First-principles data

| Formula | Case | Theory | Remark | Cu 2p3/2 core-level binding energy (CLBE, Fermi-level reference, aligned to one measured peak) [eV] | Cu 2p3/2 core-level shift with respect to the substrate line [eV] |
|---|---|---|---|---|---|
| bare Cu(111) slab | surface Cu atom (bonded to 9 Cu, and to W of the adsorbate; 0.1 Å below the adsorbate-free surface's top heavy atom) beside the adsorbed product of the step WCl4* → WCl3* + Cl* (earlier: WCl5 dissociates at its bond to Cl), coverage 1.14 per nm² | RPBE ΔSCF on r2SCAN+rVV10 geometries | its lab check passed, but had no case like this; the product may have lower forms | 932.97 | 0.16 |